Calculated properties

Task: estimate the r²SCAN result for CuBaF₄ (space group Cmc2₁).
Answer: single-crystal elastic constant C11 103 GPa, single-crystal elastic constant C12 31.6 GPa, single-crystal elastic constant C13 53.5 GPa, single-crystal elastic constant C22 98.5 GPa, single-crystal elastic constant C23 37.1 GPa and single-crystal elastic constant C33 112 GPa

Task: estimate the r2SCAN+rVV10 result for AgRb₂PS₄ (space group P1̄).
Answer: single-crystal elastic constant C11 46.5 GPa, single-crystal elastic constant C12 15.6 GPa, single-crystal elastic constant C13 12.7 GPa, single-crystal elastic constant C22 42.4 GPa, single-crystal elastic constant C23 12.9 GPa and single-crystal elastic constant C33 37.5 GPa

Q: What does r²SCAN give for CuNa₂CsO₂ (space group I4/mmm)?
A: The single-crystal elastic constant C11 is 66.4 GPa, the single-crystal elastic constant C12 is 26.9 GPa, the single-crystal elastic constant C13 is 32.8 GPa, the single-crystal elastic constant C33 is 56.2 GPa, the single-crystal elastic constant C44 is 1.6 GPa and the single-crystal elastic constant C66 is 34.2 GPa.

Task: estimate the r2SCAN+U result for Ti₈Sr₁₂O₂₇ (space group P1̄).
Answer: single-crystal elastic constant C11 249 GPa, single-crystal elastic constant C12 81.4 GPa, single-crystal elastic constant C13 83.2 GPa, single-crystal elastic constant C22 241 GPa, single-crystal elastic constant C23 78.5 GPa and single-crystal elastic constant C33 247 GPa

Q: What does r2SCAN+rVV10 give for TaZrS₄ (space group P2/m)?
A: The single-crystal elastic constant C44 is 13.2 GPa, the single-crystal elastic constant C55 is 13.1 GPa, the single-crystal elastic constant C66 is 64.1 GPa, the single-crystal elastic constant C15 is 4.8 GPa, the single-crystal elastic constant C25 is -4.7 GPa and the single-crystal elastic constant C35 is 0.2 GPa.

Q: What does r2SCAN+rVV10 give for Mo₄TaSe₁₀ (space group P1)?
A: The single-crystal elastic constant C11 is 181 GPa, the single-crystal elastic constant C12 is 18.7 GPa, the single-crystal elastic constant C13 is 43.3 GPa, the single-crystal elastic constant C22 is 49.3 GPa, the single-crystal elastic constant C23 is 24.6 GPa and the single-crystal elastic constant C33 is 165 GPa.

Task: estimate the r²SCAN result for Ca7Cu17O24 (space group Pm).
Answer: single-crystal elastic constant C11 69.8 GPa, single-crystal elastic constant C12 33.8 GPa, single-crystal elastic constant C13 48.6 GPa, single-crystal elastic constant C22 234 GPa, single-crystal elastic constant C23 86.8 GPa and single-crystal elastic constant C33 95.5 GPa

Q: What does r²SCAN give for Fe3Se4 (space group C2/m)?
A: The single-crystal elastic constant C44 is 34.0 GPa, the single-crystal elastic constant C55 is 20.2 GPa, the single-crystal elastic constant C66 is 11.8 GPa, the single-crystal elastic constant C15 is 7.5 GPa, the single-crystal elastic constant C25 is 11.7 GPa and the single-crystal elastic constant C35 is 25.0 GPa.

Task: estimate the r2SCAN+U result for CrCaP₄O₁₂ (space group C2/c).
Answer: single-crystal elastic constant C46 -11.7 GPa

Q: What does r²SCAN give for Na6Cu9(PO4)8 (space group P-1)?
A: The single-crystal elastic constant C45 is 2.3 GPa, the single-crystal elastic constant C46 is 5.5 GPa and the single-crystal elastic constant C56 is -6.3 GPa.

Q: What does r²SCAN give for GeAs₂O₇ (space group P1̄)?
A: The single-crystal elastic constant C24 is 0.6 GPa, the single-crystal elastic constant C25 is 13.9 GPa, the single-crystal elastic constant C26 is -10.7 GPa, the single-crystal elastic constant C34 is 13.2 GPa, the single-crystal elastic constant C35 is -10.4 GPa and the single-crystal elastic constant C36 is -13.9 GPa.

Q: What does r²SCAN give for YKHP₃O₁₀ (space group P1̄)?
A: The single-crystal elastic constant C24 is 10.7 GPa, the single-crystal elastic constant C25 is 3.8 GPa, the single-crystal elastic constant C26 is 1.9 GPa, the single-crystal elastic constant C34 is 12.7 GPa, the single-crystal elastic constant C35 is 3.2 GPa and the single-crystal elastic constant C36 is 5.5 GPa.

Task: estimate the r2SCAN+U result for CoLa₂BaO₅ (space group Immm).
Answer: single-crystal elastic constant C11 226 GPa, single-crystal elastic constant C12 61.8 GPa, single-crystal elastic constant C13 93.2 GPa, single-crystal elastic constant C22 215 GPa, single-crystal elastic constant C23 64.9 GPa and single-crystal elastic constant C33 205 GPa

Q: What does r²SCAN give for Zn₂Ir₃Sr (space group P6/mmm)?
A: The single-crystal elastic constant C11 is 201 GPa, the single-crystal elastic constant C12 is 170 GPa, the single-crystal elastic constant C13 is 107 GPa, the single-crystal elastic constant C33 is 270 GPa and the single-crystal elastic constant C44 is 67.7 GPa.

Q: What does r²SCAN give for Be₃Ta (space group R3̄m)?
A: The single-crystal elastic constant C11 is 360 GPa, the single-crystal elastic constant C12 is 67.8 GPa, the single-crystal elastic constant C13 is 79.2 GPa, the single-crystal elastic constant C33 is 357 GPa, the single-crystal elastic constant C44 is 163 GPa and the single-crystal elastic constant C14 is -4.3 GPa.

Task: estimate the r²SCAN result for SnPd₂Y₂ (space group Cmmm).
Answer: single-crystal elastic constant C44 29.3 GPa, single-crystal elastic constant C55 40.3 GPa and single-crystal elastic constant C66 42.0 GPa

Task: estimate the r²SCAN result for Zr2V3Ir (space group P63/mmc).
Answer: single-crystal elastic constant C11 264 GPa, single-crystal elastic constant C12 124 GPa, single-crystal elastic constant C13 158 GPa, single-crystal elastic constant C33 267 GPa and single-crystal elastic constant C44 69.0 GPa

Task: estimate the r2SCAN+rVV10 result for C₁₀H₂₄CdCl₂N₄S₂ (space group P1̄).
Answer: single-crystal elastic constant C45 -0.1 GPa, single-crystal elastic constant C46 1.2 GPa and single-crystal elastic constant C56 0.1 GPa

Q: What does r²SCAN give for CrV2Te4 (space group Cm)?
A: The single-crystal elastic constant C44 is 40.6 GPa, the single-crystal elastic constant C55 is 32.4 GPa, the single-crystal elastic constant C66 is 36.4 GPa, the single-crystal elastic constant C15 is -7.9 GPa, the single-crystal elastic constant C25 is 7.1 GPa and the single-crystal elastic constant C35 is 9.1 GPa.

Task: estimate the r²SCAN result for YGdO₂ (space group R3̄m).
Answer: single-crystal elastic constant C11 169 GPa, single-crystal elastic constant C12 60.2 GPa, single-crystal elastic constant C13 75.3 GPa, single-crystal elastic constant C33 261 GPa, single-crystal elastic constant C44 41.6 GPa and single-crystal elastic constant C14 -8.0 GPa

Task: estimate the r2SCAN+U result for CrTlF₄ (space group C2/c).
Answer: single-crystal elastic constant C44 54.5 GPa, single-crystal elastic constant C55 15.2 GPa, single-crystal elastic constant C66 25.9 GPa, single-crystal elastic constant C15 15.4 GPa, single-crystal elastic constant C25 -5.6 GPa and single-crystal elastic constant C35 -9.4 GPa

Q: What does r²SCAN give for GaFeTb₃S₇ (space group P6₃)?
A: The single-crystal elastic constant C11 is 111 GPa, the single-crystal elastic constant C12 is 43.6 GPa, the single-crystal elastic constant C13 is 47.1 GPa, the single-crystal elastic constant C33 is 107 GPa and the single-crystal elastic constant C44 is 36.9 GPa.

Task: estimate the r²SCAN result for TaY₅N₆ (space group C2/m).
Answer: single-crystal elastic constant C11 382 GPa, single-crystal elastic constant C12 97.0 GPa, single-crystal elastic constant C13 102 GPa, single-crystal elastic constant C22 380 GPa, single-crystal elastic constant C23 101 GPa and single-crystal elastic constant C33 379 GPa

Q: What does r²SCAN give for Co₂FeY (space group R3̄m)?
A: The single-crystal elastic constant C11 is 174 GPa, the single-crystal elastic constant C12 is 109 GPa, the single-crystal elastic constant C13 is 87.8 GPa, the single-crystal elastic constant C33 is 229 GPa, the single-crystal elastic constant C44 is 53.5 GPa and the single-crystal elastic constant C14 is 11.6 GPa.

Task: estimate the r²SCAN result for CuDySi (space group P6₃/mmc).
Answer: single-crystal elastic constant C11 223 GPa, single-crystal elastic constant C12 57.4 GPa, single-crystal elastic constant C13 72.3 GPa, single-crystal elastic constant C33 116 GPa and single-crystal elastic constant C44 64.5 GPa

Q: What does r²SCAN give for Mn3Pd4Ag (space group Pmmm)?
A: The single-crystal elastic constant C11 is 194 GPa, the single-crystal elastic constant C12 is 128 GPa, the single-crystal elastic constant C13 is 127 GPa, the single-crystal elastic constant C22 is 199 GPa, the single-crystal elastic constant C23 is 87.3 GPa and the single-crystal elastic constant C33 is 200 GPa.

Task: estimate the r2SCAN+rVV10 result for ZrSc₂Cs₂S₆ (space group C2/m).
Answer: single-crystal elastic constant C11 93.1 GPa, single-crystal elastic constant C12 27.5 GPa, single-crystal elastic constant C13 17.9 GPa, single-crystal elastic constant C22 96.1 GPa, single-crystal elastic constant C23 20.0 GPa and single-crystal elastic constant C33 80.2 GPa

Task: estimate the r²SCAN result for Y₃S₄ (space group Cmmm).
Answer: single-crystal elastic constant C44 37.3 GPa, single-crystal elastic constant C55 59.9 GPa and single-crystal elastic constant C66 33.5 GPa

Task: estimate the r²SCAN result for GaMg₃Sr (space group P2₁/m).
Answer: single-crystal elastic constant C44 38.5 GPa, single-crystal elastic constant C55 18.5 GPa, single-crystal elastic constant C66 29.9 GPa, single-crystal elastic constant C15 2.6 GPa, single-crystal elastic constant C25 -0.4 GPa and single-crystal elastic constant C35 -4.6 GPa

Q: What does r²SCAN give for Ni₄Sr₃Ge₄ (space group Immm)?
A: The single-crystal elastic constant C44 is 34.9 GPa, the single-crystal elastic constant C55 is 39.7 GPa and the single-crystal elastic constant C66 is 33.4 GPa.

Q: What does r²SCAN give for Cu₂SbAs (space group Amm2)?
A: The single-crystal elastic constant C44 is 22.5 GPa, the single-crystal elastic constant C55 is 32.4 GPa and the single-crystal elastic constant C66 is 20.2 GPa.

Q: What does r2SCAN+rVV10 give for C₁₂H₈MnN₂O₄ (space group C2/c)?
A: The single-crystal elastic constant C44 is 0.8 GPa, the single-crystal elastic constant C55 is 22.7 GPa, the single-crystal elastic constant C66 is 16.3 GPa, the single-crystal elastic constant C15 is 5.8 GPa, the single-crystal elastic constant C25 is -2.3 GPa and the single-crystal elastic constant C35 is 15.3 GPa.